Calculated properties

optB88-vdW//rev-vdW-DF2 predicts that SiH<sub>2</sub>I adsorbed at the Ru/Si-terminated (110) face of CsCl-type RuSi (remark: the same calculation in rev-vdW-DF2 missed its lab check) has a formation energy (against SiH4(g), HI(g) and H2(g)) of -2.26 eV. DFT (r2SCAN) predicts that interstitial F in a non-crystalline In-Ga-Zn mixed oxide (In:Ga:Zn = 2:1:2 by moles of metal) (at a site where it rests at charge -1 as a fluoride ion, with F bonded to Ga at 2.09 Å, Zn at 2.10 Å, In at 2.35 Å, Fermi level at the conduction band minimum, against ½F2) (remark: a learned potential made the glass; not checked against measurements; one site in one model) has a formation energy (charge -1) of -2.77 eV. r2SCAN+rVV10//rev-vdW-DF2 predicts that IrH on the Si-terminated IrSi(011) surface (axes b < a < c) (remark: the same calculation in rev-vdW-DF2 missed its lab check) has a formation energy (against Ir(s) and H2(g)) of 0.55 eV. RPBE//rev-vdW-DF2 gives NH2NH adsorbed on Mo(110) precovered with 5.3 Br per nm² (1.12 nm² cell) (remark: the same calculation in rev-vdW-DF2 missed its lab check on clean surfaces; the layer rearranges into a higher form than its reference, and a lower one may exist) a formation energy (against NH3(g) and H2(g)) of 1.23 eV and a change in adsorption energy from the clean surface (positive if weaker) of 0.67 eV. rev-vdW-DF2 predicts that Ti(CH3CH(CH3)O)(CH3C(CH3)O) adsorbed on N/Ti-terminated TiN(100) (remark: this method missed its lab check) has a formation energy (against Ti(s), CH4(g), H2O(g) and H2(g)) of 1.62 eV. RPBE//rev-vdW-DF2 gives CH3C(O)2CHC(CH3)O adsorbed on Ir(211) (remark: the same calculation in rev-vdW-DF2 missed its lab check) a formation energy (against CH4(g), H2O(g) and H2(g)) of 6.76 eV. HISS gives F on O's site in amorphous InGaZnO4 of low density (5.53 g/cm³) (at an O site originally bonded to Ga at 1.81 Å, Ga at 1.90 Å, In at 2.14 Å, Fermi level at the conduction band minimum, against ½F2 and ½O2) (remark: a learned potential made the glass; not checked against measurements; one site in one model; includes a lasting rearrangement of the glass) a formation energy (charge -1) of 0.28 eV. rev-vdW-DF2 predicts that Ru(C<sub>2</sub>H<sub>5</sub>)Cl(CO)<sub>3</sub>(ads) on Ru(0001) (remark: this method missed its lab check; a ligand is bound by another atom than usual) has a formation energy (against Ru(s), CH4(g), H2O(g), HCl(g) and H2(g)) of 3.50 eV. RPBE//rev-vdW-DF2 gives CH<sub>3</sub>O(ads) on Pt(111) (remark: the same calculation in rev-vdW-DF2 missed its lab check) a formation energy (against CH4(g), H2O(g) and H2(g)) of 2.50 eV. r2SCAN+rVV10//rev-vdW-DF2 gives Ni(tmeda)Cl adsorbed on Ni-terminated δ-Ni2Si(100) (axes b < a < c) (tmeda: tetramethylethylenediamine) (remark: the same calculation in rev-vdW-DF2 missed its lab check; some starts fell apart, so it may be short-lived) a formation energy (against Ni(s), CH4(g), NH3(g), HCl(g) and H2(g)) of 2.73 eV. RPBE//rev-vdW-DF2 predicts that Ta((CH3)3CN) adsorbed on N-terminated ε-TaN(10-11) (remark: the same calculation in rev-vdW-DF2 missed its lab check) has a formation energy (against Ta(s), CH4(g), NH3(g) and H2(g)) of 3.81 eV. rev-vdW-DF2 gives Al(C2H5)Cp adsorbed on Al/Rh-terminated RhAl(110) (remark: this method missed its lab check) a formation energy (against Al(s), CH4(g) and H2(g)) of 4.63 eV.